## InAuMg2 (P4/mmm)
optB88-vdW results
density of states within about 0.4 eV of the Fermi level: 0.341 states/eV per atom

## In9Y2Ca (P4/mmm), In-site Mg (site 1 of 4), on 1 of 18 sublattice sites
r²SCAN results
substitution energy: 0.0 eV

## Pt4BaSi4 (100) (I4/m), film 12.7 angstroms in thickness
r2SCAN+SOC results
remark: doubtful
density of states within about 0.2 eV of the Fermi level: 0.328 states/eV per atom

## Al6CoGe2 (P31m), neutral Al vacancy (10-fold site), 27-atom supercell
PBEsol results
density of states within about 0.4 eV of the Fermi level: 0.322 states/eV per atom

## Ga3AlLa4O12 (P-1)
MACE-MPA-0 (machine-learned potential) results
bulk modulus: 168 GPa

## W2NbTaSe8 (P3m1)
HSE06 results
density of states within about 0.4 eV of the Fermi level: 0.309 states/eV per atom

## Ag5Au6Ge (001) (Immm), film 12.2 angstroms in thickness
r²SCAN results
mean distance to the nearest neighbour: 2.834 Å
distance between the film's outermost nuclei: 10.51 Å
shortest distance between two atoms: 2.703 Å

## L12 Pt3Sn (Pm-3m), Li substituting for Sn, 1 in 8
r²SCAN results
density of states within about 0.4 eV of the Fermi level: 0.437 states/eV per atom

## Mg2ScSbO6 (R3), neutral Sb vacancy, 40-atom cell, from the pure elements
PBEsol results
formation energy: 13.2 eV

## Ba2PdSn3 (Fmmm), neutral Ba vacancy (next to 4 Pd and 8 Sn), 24-atom cell, from the pure elements
SCAN results
remark: doubtful: it includes the strain energy of another functional's geometry
formation energy: 3.6 eV

## AlGa2InO6 (001) (C2/c), film 7.8 angstroms in thickness
HSE06 results
calculated smallest direct gap: 2.953 eV

## MoB (Pnma)
RPA@r2SCAN results
formation energy: -0.5 eV/atom
experiment: MoB (phase not stated): formation enthalpy -21 kcal/mol (298 K)

## Al3Cu2PdZr2Sc (Amm2), Pd-site Au, on 1 of 4 sublattice sites
PBEsol results
density of states within about 0.4 eV of the Fermi level: 0.629 states/eV per atom

## Zr2Hf3CN4 (C2/m), Zr-site W, on 1 of 6 sublattice sites
HSE06 results
density of states within about 0.4 eV of the Fermi level: 0.261 states/eV per atom

## LaBi2Sb2 (Cmcm), (100) surface, 9.0 Å film
HSE06 results
work function: 3.8 eV

## LaCaAsSe (R3m)
PBEsol results
hole mass (harmonic mean over directions): 0.569 m_e
shear modulus (Hill average): 35.06 GPa
Young's modulus (Hill average): 87.29 GPa
elastic constant C11: 105.8 GPa
elastic constant C12: 31.70 GPa